DFT results

r²SCAN+rVV10 gives a boron adatom on platinum (100) (remark: the saddle lies beneath the surface) a shortest adatom–Pt bond length at the saddle point of the hop with the lowest activation energy of 1.95 Å, an elevation above the unadsorbed surface's outermost atom at the activated state of the easiest hop of -0.34 Å, a Bader charge at the transition state of the lowest-barrier hop of 1.14 e and a magnitude of the Hirshfeld atomic spin population N↑ − N↓ of the adatom at the easiest hop's saddle point of 0.00 μ_B.